First-principles data

1. Ag5Cu4 in Fmm2: PBEsol volume 14 Å³ per atom
2. MgCd2Zn3S6 in P3m1, neutral missing cadmium atom (VCd) (site 1 of 2), supercell of 48 atoms: r²SCAN calculated maximum gap around the Fermi energy 2.106 eV, calculated E_gap (HOMO-LUMO) 0.000 eV
3. Sc5S7 in C2/m: HISS density of states within about 0.4 eV of the Fermi energy 0.140 states/eV per atom
4. IrPdCuGa(110) slab in F-43m, thickness t = 10.6 Å: BEEF-vdW density of states within about 0.2 eV of the Fermi energy 0.539 states/eV per atom
5. AuCu I, substitutional tin on the gold site (SnAu), 1 of 16 replaced: r²SCAN average bond length at the dopant site (12 nearest neighbors) 2.794 Å, volume change per atom 0.843 %
6. Ti5Ru4Pd in P4/mmm: PET-OMat-S (machine-learned potential) frequency of the lowest Γ-point optical mode (negative values denote imaginary frequencies) 61.61 cm^-1
7. RbUAuSe3(110) slab in Cmcm, thickness t = 4.0 Å: LDA (remark: doubtful: the gap is so narrow that the bands may be crossed or inverted) calculated band gap 0.1 eV
8. TaWS3Se, neutral W vacancy in a sheet, 36-atom cell: mBEEF (remark: doubtful) electron work function 5.9 eV